HISS gives the •Si≡N3 defect near the interface of Si3N4 on polar-face Al0.25Ga0.75N (amorphous Si3N4 on Al0.25Ga0.75N(000-1) (N face), interface no. 2, 5.1 Å from the interface into the Si3N4) (remark: one site in one model; shallow levels aren't counted) an equilibrium charge state with EF = E_VBM of Al0.25Ga0.75N of 1 e and a stable charge state for the Fermi level at the Al0.25Ga0.75N conduction band minimum of -1 e. HSE predicts that an O vacancy near the interface of Al2O3 on Al0.25Ga0.75N(0001) (4.7 Å into the amorphous Al2O3 from interface 2, the N face, (000-1), of Al0.25Ga0.75N against Al2O3, at a site bonded to 3 Al) (remark: one site in one model; shallow levels aren't counted; a lower structure may be missing) has an equilibrium charge state with EF = E_VBM of Al0.25Ga0.75N of 2 e and a stable charge state for the Fermi level at the Al0.25Ga0.75N conduction band minimum of 0.00 e. r²SCAN gives a threefold-coordinated N with a dangling bond (bonded to two Ga and one Al) near SiO2/Al0.25Ga0.75N interfaces on polar Al0.25Ga0.75N faces (1.1 Å deep in Al0.25Ga0.75N, interface 2, N-face (000-1) Al0.25Ga0.75N/SiO2) (remark: one site in one model; shallow levels aren't counted) an equilibrium charge state with EF = E_VBM of Al0.25Ga0.75N of 0.00 e and a stable charge state for the Fermi level at the Al0.25Ga0.75N conduction band minimum of -1 e.